DFT results

According to rev-vdW-DF2, PbCdSn2Sb4 [I-4] (biaxially strained by +1.6% in the (001) plane) has a density of states within about 0.2 eV of the Fermi level of 0.393 states/eV per atom. According to DFT (LDA), NiAl [Amm2] (in the AgAl lattice) has a density of states within about 0.2 eV of the Fermi level of 0.575 states/eV per atom.